hexagonal Hf2Mn3Al (space group P63/mmc)
functional: PBEsol
heat of formation: -0.32 eV atom⁻¹

CaAuInO4 (space group C2/c)
functional: r2SCAN
heat of formation: -1.63 eV atom⁻¹

La2CoTiS5 (space group P21/m)
functional: r²SCAN+rVV10
heat of formation: -1.85 eV atom⁻¹

monoclinic HfNi4As4 (space group Pm)
functional: r²SCAN+rVV10
heat of formation: -0.47 eV atom⁻¹

monoclinic Y2MoO5(O2) (space group P21)
functional: r²SCAN+rVV10
heat of formation: -2.88 eV atom⁻¹

orthorhombic GaTi3O6 (space group Pna21)
functional: r²SCAN+U
heat of formation: -2.91 eV atom⁻¹

monoclinic SnMo2O5 (space group C2/c)
functional: r²SCAN+rVV10
heat of formation: -1.80 eV atom⁻¹

monoclinic TiSbCO5 (space group P21/c)
functional: r²SCAN+U+rVV10
heat of formation: -1.98 eV atom⁻¹

Sr2Au2SbAs (space group Pmmn)
functional: r²SCAN+rVV10
heat of formation: -1.02 eV atom⁻¹

cubic Co3Ge (space group Fm-3m)
functional: r2SCAN
heat of formation: -0.02 eV atom⁻¹

triclinic Na2NbSe3 (space group P-1)
functional: r²SCAN+rVV10
heat of formation: -1.13 eV atom⁻¹

Ta3Mo3C (space group P4/nmm)
functional: r2SCAN
heat of formation: -0.26 eV atom⁻¹

monoclinic RbTlFeCrVO5(PO4) (space group C2/m)
functional: r²SCAN+U
heat of formation: -2.20 eV atom⁻¹

orthorhombic MnFeB2 (space group Amm2)
functional: r2SCAN
heat of formation: -0.39 eV atom⁻¹

orthorhombic Cs2CdGe4 (space group Fddd)
functional: r2SCAN
heat of formation: -0.18 eV atom⁻¹

triclinic Mg3O2(SeO3) (space group P-1)
functional: r²SCAN+rVV10
heat of formation: -2.27 eV atom⁻¹